Calculated properties

Au3In2Bi2 [C2/m], (001) surface, 11.5 Å film by SG4 => average DOS within approximately ±0.2 eV of the Fermi level 0.359 states/eV per atom
Ba4AgGe [C2/c], (001) surface, 6.2 Å film by DFT (PBEsol) => average DOS within approximately ±0.2 eV of the Fermi level 0.828 states/eV per atom
VMo6 intermetallic [R-3m] by DFT (r2SCAN) => average DOS within approximately ±0.2 eV of the Fermi level 0.498 states/eV per atom
Co3Ni2Si5 [P4/mmm], (110) surface, 5.9 Å film by DFT (LDA) => average DOS within approximately ±0.2 eV of the Fermi level 0.478 states/eV per atom